{"formula": "Si(111), with one H on each top Si atom", "case": "etch step (*Si)GeCl3 + HF(g) + H2O(g) → *SiH + GeCl3F(g) + H2O(g) (HF breaking the last Ge-Si back bond, with H2O as the proton's relay), 1.15 nm² cell", "xc": "transition-state theory on r²SCAN+rVV10", "remark": "this method missed its lab check on barriers", "log10 of the rate constant in s⁻¹ for passage from the adsorbed state through the TS at 25 °C": -30.7, "log10 of the rate constant in s⁻¹ for passage from the adsorbed state through the TS at 250 °C": -13.0, "log10 of the rate constant in s⁻¹ for passage from the adsorbed state through the TS at 600 °C": -3.6}
{"formula": "Mo(110) surface with θ_O = 0.5 ML in threefold hollow sites and (2×1) order", "case": "one impact of a neutral 25 eV Kr atom, incident along the normal, on a line that passes 0.97 Å from Mo 0.1 Å below the top and 1.70 Å from Mo at the top, slab at 0 K", "xc": "r²SCAN molecular dynamics", "remark": "not checked against measurements; one trajectory, not a mean", "number of ruptured substrate bonds in the final configuration": 0.00}
{"formula": "one NO molecule on free-standing graphene with a six-atom hole (one ring) whose 6 rim atoms are replaced by N", "case": "in its physisorption well", "xc": "RPBE-D3(0) on r²SCAN+rVV10 geometries", "remark": "the spin state depends on the k-mesh", "net magnetic moment [μ_B]": 0.51}
{"formula": "•Ga≡N3 defect near the Al2O3/Al0.25Ga0.75N(0001) interface", "case": "0.9 Å into the Al0.25Ga0.75N from interface 1, the Ga face, (0001), of Al0.25Ga0.75N against Al2O3, total charge 0, reaction: among the atoms of Ga-F + H2O, a step that breaks Ga-F, O-Al, Al-F and O-H and forms O-H, Al-O and Al-F", "xc": "HISS + transition-state theory with a kT/h prefactor", "remark": "one path at one site in one model; a more direct path may be much lower; not checked against measurements", "decadic logarithm of the ZPVE-corrected rate constant of the reverse reaction in s⁻¹ at 125 °C": -0.9, "decadic logarithm of the ZPVE-corrected rate constant of the reverse reaction in s⁻¹ at 400 °C": 5.0}
{"formula": "BaF2 surface with (111) orientation", "case": "reaction Ba* + TMEDA(g) → Ba(TMEDA)* (TMEDA = tetramethylethylenediamine) at a top Ba atom (originally bonded to 7 F), periodic surface cell, 1.48 nm² in area", "xc": "r²SCAN+rVV10", "remark": "not checked against measurements", "reaction energy ΔE for taking up the ligand [eV]": -0.94}
{"formula": "MoP", "sg": "P-6m2, No. 187", "case": "Mo-site Sc, chemical potentials bounded by the elemental phases or spontaneous vacancy formation, competing compounds not considered", "xc": "optB86b-vdW on r²SCAN geometries", "remark": "not checked against measurements", "solution energy of Sc under Mo-rich conditions, relative to bulk Sc [eV]": -0.70, "solution energy of Sc under P-rich conditions, relative to bulk Sc [eV]": -2.07}
{"formula": "a free-standing (101) film of 6 cation layers cut from tetragonal (P42/nmc) Hf0.5Zr0.5O2", "case": "indexed on a 3.6 × 3.6 × 5.2 Å cell, Hf and Zr in alternate planes, bare, doped with 2 Sc for Hf and 1 O vacancy per 45 Å² cell, dopants in the middle layers", "xc": "r²SCAN+rVV10", "remark": "not checked against measurements; the doped film is only metastable", "average effective coordination number (ECN) of scandium atoms": 6.6, "mean Sc bond distance [angstrom]": 2.195, "mean Sc Bader charge [e]": 2.14, "shortest interatomic distance d(Sc–Sc) [angstrom]": 3.51, "minimum distance between Sc and the oxygen vacancy [angstrom]": 4.20, "mean bond-vector change far from the dopant atoms [angstrom]": 0.12}
{"formula": "bare tetragonal W2N(001), of the β-Mo2N type", "case": "ordered monolayer of the carboxylic acid C5H10O2 (R-COOH → RCOO* + ½ H2, R = butyl), 5.46 molecules per nm², 1 per cell", "xc": "r²SCAN+rVV10 on rev-vdW-DF2 geometries", "remark": "not checked against measurements", "work function of the unfunctionalized surface [eV]": 3.92}
{"formula": "the reaction Pt(acac)2* + H* → Pt(acac)* + Hacac* on Pt(111)", "case": "Hacac: acetylacetone (enol), acac: acetylacetonate", "xc": "RPBE//rev-vdW-DF2", "remark": "this method puts whole depositions too far uphill", "energy of reaction with all species adsorbed separately [eV]": -0.61}
{"formula": "(101) face of α-cristobalite (SiO2) bearing 4.9 single silanols (≡Si–OH) per square nanometre", "case": "reaction O-H* + SnMe(NMe2)3 → O-Sn(NMe2)3* + CH4 (first ligand exchange), simulation box cross-sectional area: 1.63 nm2", "xc": "transition-state theory on RPBE//r²SCAN+rVV10", "remark": "r2SCAN+rVV10 missed its lab check on barriers; a barrierless path may exist", "lg(k/s⁻¹) for passage over the barrier from the adsorbed state at 100 °C": -9.5, "lg(k/s⁻¹) for passage over the barrier from the adsorbed state at 200 °C": -4.8, "lg(k/s⁻¹) for passage over the barrier from the adsorbed state at 300 °C": -1.7, "lg(k/s⁻¹) for passage over the barrier from the adsorbed state at 400 °C": 0.5}
{"formula": "atomic Cl adsorbate on the W(110) slab", "case": "Cl at 1.8 at./nm², strongest binding site", "xc": "RPBE on rescaled rev-vdW-DF2 geometries", "remark": "the same calculation in rev-vdW-DF2 missed its lab check on pure metals", "Cl adsorption energy relative to gas-phase HCl − ½ H2, negative when exothermic [eV]": -1.44}
{"formula": "amorphous In-Ga-Zn oxide (In:Ga:Zn = 1:4:1)", "case": "O atom (bonded to 3 Ga; 2.89 Å from the defect) at an O vacancy (charge +2; the missing O was bonded to 1 In, 2 Ga and 1 Zn; nearest metals Ga at 1.9 Å, Zn at 2.2 Å, In at 2.3 Å, Ga at 2.4 Å and Ga at 3.5 Å)", "xc": "HSE06 on r²SCAN geometries", "remark": "such values missed their lab check; a learned potential made the glass; includes a lasting rearrangement of the glass", "¹⁷O quadrupolar coupling constant C_Q [MHz]": 5.80}
{"formula": "monoclinic HfO2", "case": "Ti-Sn pair (Ti_Hf–Sn_Hf), charge +1, spin 1/2, about C1 symmetry, nucleus: O with 3 Hf at 2.03 to 2.15 Å, 2.72 Å from the atom with the most spin", "xc": "HSE06", "l = 1 component of the spin population in the atom's PAW sphere [electrons]": 0.035}
{"formula": "BAs", "sg": "F-43m", "case": "under a constant hydrostatic pressure of 4 GPa, in tension along [100], other stresses relaxed, stress and strain counted from the hydrostatic state", "xc": "HSE06 on r²SCAN geometries", "remark": "not checked against measurements", "ideal tensile strength (ITS) estimate at the critical strain from r2SCAN [GPa]": 60.8}
{"formula": "baddeleyite (ZrO2)", "case": "Y-Ta pair (Y_Zr–Ta_Zr), charge +1, spin 1/2, about C1 symmetry, nucleus: Ta with 7 O at 1.91 to 2.23 Å, part of the defect, 3.71 Å from the atom with the most spin", "xc": "PBEsol on HSE06 geometries", "remark": "transition-metal guests' couplings missed their lab check; the PAW potential made test molecules' isotropic parts too large; the isotropic part lacks core polarization", "Fermi contact term of the ¹⁸¹Ta hyperfine coupling [MHz]": -5.90}
{"formula": "Ga vacancy with added 2 H near the interface of Al2O3 on As-terminated In0.5Ga0.5As(001)", "case": "5.4 Å deep in In0.5Ga0.5As, interface 1, top As-terminated In0.5Ga0.5As(001)/Al2O3 interface", "xc": "HSE06", "remark": "one site in one model; shallow levels aren't counted", "stable charge state at the VBM of In0.5Ga0.5As [e]": 1, "thermodynamically stable charge state at E_F = E_CBM in In0.5Ga0.5As [e]": -1}
{"formula": "interstitial molecular O2 in low-density amorphous InGaZnO4 (ρ = 5.53 g/cm³)", "xc": "HSE06 (relaxed in HSE06)", "remark": "a learned potential made the glass; not checked against measurements; it may sooner change its charge at most sites; a lower hop is often missed; one hop doesn't show how mobile it is", "spread (1σ) over sites adjacent to voids in the lowest barrier for an elementary O2 diffusion step at charge 0 [eV]": 0.96}
{"formula": "CdBr2 in the solid state", "case": "sheet structure in P63mc, primitive cell of 2 formula units", "xc": "rev-vdW-DF2", "density [g/cm³]": 5.143, "lattice constant a [Å]": 4.021, "lattice constant c [Å]": 12.555, "lowest optical phonon frequency at q = 0 [cm⁻¹]": 20}
{"formula": "a-InGaZnO (In:Ga:Zn = 1:1:4)", "case": "O atom (bonded to 2 Ga and 1 Zn; 3.82 Å from the defect) at an O vacancy with one H 4.2 Å away (charge -1; as H on metal; the missing O was bonded to 1 In and 3 Zn; the metals nearest to the vacant site are Ga at 1.5 Å, In at 1.8 Å, Zn at 2.5 Å, Zn at 2.6 Å and Zn at 3.3 Å)", "xc": "HSE06 on r²SCAN geometries", "remark": "such values missed their lab check; a learned potential made the glass; metals trap two of the electrons, and in HSE06 such forms are almost never as stable as charge +1", "¹⁷O quadrupolar coupling constant C_Q [MHz]": 5.65}
{"formula": "diffusion of F along the coincidence interface between Ir(111) and Ti-terminated TiN(111)", "case": "16:13 surface unit cells, twist angle 13.9°, in-plane strain in TiN of 0.8% and 0.8%", "xc": "RPBE", "remark": "the same calculation in r2SCAN missed its lab check; an idealized interface; metastable, as the host can rebuild around the defect", "relative stability of the F_Ir–V_Ir pair (energy above the most stable F state there) [eV]": 0.51}
{"formula": "W–O bond cleavage in WO2(OH)-OWO2OH (a cluster model of WO3) by H2SO4 in aqueous solution", "case": "reactants plus 3 explicit H2O, preformed etchant complex conc. 1 M, incoming group attaches to the metal first", "xc": "PBE0-D3(BJ)/SMD//B3LYP-D4", "remark": "this method missed its lab check; includes the metal's uptake of water; the metal may hold too few waters; forms with a further bridge, which can be much lower, were left out", "Gibbs free energy of association of the separated reactants into the reactant complex at 25 °C [kJ/mol]": -16.3, "Gibbs free energy of the first transition state (W-O bond formation) relative to the separated reactants at 25 °C [kJ/mol]": -9.8, "G_rel of the 1st intermediate (intact bond, new metal-bound group other than H2O, T = 25 °C, referenced to separated reactants) [kJ/mol]": -11.5, "ΔG(separated reactants → transition state 2) for forming the W–O bond at 25 °C [kJ/mol]": -8.5, "ΔG of the second intermediate vs. separated reactants (bond intact, new ligand other than H2O on the metal, 25 °C) [kJ/mol]": -29.2, "Gibbs energy ΔG of the W–O bond-breaking transition state TS3 at 25 °C referenced to infinitely separated reactants [kJ/mol]": 3.7}
{"formula": "aqueous-phase Si–N bond breaking by H3PO4 in silicon nitride modeled by the SiF3-N(SiH3)2 cluster", "case": "no extra explicit waters, [etchant] = 1 mol/L, by an associative mechanism", "xc": "DLPNO-CCSD(T)/CBS//B3LYP-D4 plus ωB97M-V/SMD solvation", "remark": "this method missed its lab check; the change with temperature is unreliable; ωB97M-V's Si-N barriers are far below those from measured etch rates", "log10 of the Eyring rate constant per bond (s⁻¹) at 80 °C and 1 M etchant": 3.3, "log10 of the Eyring rate constant per bond (s⁻¹) at 160 °C and 1 M etchant": 3.4}
{"formula": "the reaction CH2CN* → CHCN* + H* on Hf/N-terminated HfN(100)", "xc": "harmonic transition-state theory on rev-vdW-DF2", "remark": "this method missed its lab check on barriers", "log10 of the forward rate coefficient in s⁻¹ at 200 °C": 1.0, "log10 of the forward rate coefficient in s⁻¹ at 300 °C": 3.1, "log10 of the forward rate coefficient in s⁻¹ at 400 °C": 4.5, "log10 k_b (s⁻¹ per site, unit coverages) at 300 °C": 3.1}
{"formula": "aqueous-phase Al–N bond scission by HF + H3O⁺ in the AlN model cluster AlF2(H2O)-NHAl(OH)2(H2O)", "case": "reactants plus 3 explicit H2O, preformed etchant complex conc. 1 M, incoming group attaches to the metal first", "xc": "LC-ωPBE-D3(BJ)/SMD//B3LYP-D4", "remark": "this method missed its lab check; the metal has fewer neighbors than in many solids, so may react far more easily than its film; the metal may hold too few waters; ωB97M-V's barriers on metals are below measured ones; forms with a further bridge, which can be much lower, were left out", "effective activation Gibbs energy at 25 °C (maximum rise above the lowest preceding minimum, reactants included) [kJ/mol]": 53.9, "log₁₀(k_TST/s⁻¹) per bond (25 °C, [preassociated etchant] = 1 M)": 3.4}